Calculated properties

Task: estimate the r²SCAN result for Al2 Ga1 Ir2 Pd1 Ta3 (Amm2).
Answer: heat of formation -0.61 eV/atom

Q: What does r²SCAN give for Ga5PAs3Sb (R3m)?
A: The lattice constant a is 4.046 angstrom and the c lattice constant is 49.55 angstrom.

Task: estimate the GGA-PBEsol result for Al on the B site (6-fold site) in B3 Ir1 (P6₃/mmc) (sublattice concentration 1/54).
Answer: density of states within about 0.4 eV of the Fermi energy 0.412 states/eV per atom

Task: estimate the r²SCAN result for ordered Cd₀.₂₅Mg₀.₆₂₅Zn₀.₁₂₅Te (Amm2).
Answer: heat of formation -0.87 eV/atom

Q: What does HISS give for Ag1 Ba1 S2 Sc1 Se1(110) surface (Cmcm) (3.8 Å slab)?
A: The theoretical band-gap energy is 2.33 eV.

Task: estimate the MACE-MPA-0 (machine-learned potential) result for scandium sesquisulfide(100) surface (Fddd) (3.7 Å slab).
Answer: E_surf 0.74 J/m2

Task: estimate the r²SCAN+D3(BJ) result for HfGe5N8 (R-3m).
Answer: theoretical largest energy gap near the Fermi level 1.471 eV and theoretical HOMO-LUMO energy gap ΔE_HL 1.471 eV

Q: What does r²SCAN+SOC give for Ga4 Ir5 Ru1 (P4/mmm) (remark: doubtful: it includes the strain energy of another functional's geometry)?
A: The heat of formation is -0.27 eV/atom.

Task: estimate the GGA-PBEsol result for Sn on the Ta site in C2 Mo1 Nb2 Ta1 (P3m1) (sublattice concentration 1/4).
Answer: density of states within about 0.4 eV of the Fermi energy 0.383 states/eV per atom

Task: estimate the PBEsol+DMFT result for Ti3Co4Ag (C2/m).
Answer: long-time d-shell moment in the paramagnet (maximum over sites) 0.244 μ_B, maximum instantaneous local moment of a d shell 1.618 μ_B and quasiparticle mass enhancement factor m*/m_b 1.405

Q: What does r²SCAN give for Fe on the Cu site in stannite CCdTS (I-42m) (sublattice concentration 1/8)?
A: The theoretical HOMO-LUMO energy gap ΔE_HL is 0.000 eV.

Q: What does LDA give for Cu on the Zn site (6-fold site) in zinc orthotitanate (P4₃22) (sublattice concentration 1/8)?
A: The total magnetic moment per cell is 1 μ_B and the maximum local spin moment is 0.542 μ_B.

Task: estimate the LDA result for Au1 Ni1 Ta1 Ti1(110) surface (P4mm) (9.0 Å slab).
Answer: work function φ 4.76 eV

Q: What does vdW-DF3-opt1 give for V substituting for Ta in TiTaCo2Al4 (P4mm) (1 in 4)?
A: The density of states within about 0.4 eV of the Fermi energy is 0.744 states/eV per atom.

Task: estimate the LDA result for ordered Sr₀.₅Ca₁.₅PdNiAs₄ (Cm).
Answer: density of states within about 0.4 eV of the Fermi energy 0.386 states/eV per atom

Task: estimate the r²SCAN result for a neutral Hf vacancy in HfTiSe3Te (Pm) (24-atom cell) (remark: doubtful: the cell, or its vacuum, may be too small for this result).
Answer: density of states within about 0.4 eV of the Fermi energy 0.315 states/eV per atom